1. Ge-I, boron-lithium pair (B(Ge)–Li(i)), at the measured lattice, charge 0, C3v symmetry, atom: the defect's Li, with 1 B and 9 Ge as neighbours: r²SCAN (remark: may depend on the cell's size and k-points) largest principal self-force constant with all other atoms frozen 3.57 eV/Å², second-largest eigenvalue of the single-atom Hessian (all other atoms frozen) 3.51 eV/Å², lowest eigenvalue of the single-atom Hessian (all other atoms frozen) 3.14 eV/Å²